Task: estimate the r2SCAN result for rock salt zirconium carbide.
Answer: density of states at the Fermi level 0.134 states/eV per atom, shear modulus (Hill average) 172.0 GPa, Young's modulus (Hill average) 413.3 GPa, elastic constant C11 473.7 GPa, elastic constant C12 109.3 GPa and elastic constant C44 165.5 GPa
In experiments on it, the shear modulus is 170 GPa (cubic, 293 K, polycrystal average from single-crystal data), the Young's modulus is 400 GPa (B1), the C11 is 472 GPa (single crystal, 298 K, carbon-deficient, ZrC0.89 to ZrC0.94), the C12 is 98.7 GPa (cubic, single crystal, 298 K) and the C44 is 159.3 GPa (single crystal, 298 K, carbon-deficient, ZrC0.89 to ZrC0.94).

Q: What does r2SCAN give for Ir₂TlPb₂ [#164] ([0001] axis strained uniaxially by +1.2%)?
A: The density of states at the Fermi level is 0.318 states/eV per atom.

Task: estimate the PBE result for Pd2AuAg [C2/m] (at 10 GPa).
Answer: density of states at the Fermi level 0.538 states/eV per atom and mean Fermi velocity 5.604 10⁵ m/s

Q: What does LDA give for ordered Cs₀.₂Rb₀.₈ [#12] (remark: doubtful)?
A: The density of states at the Fermi level is 0.910 states/eV per atom.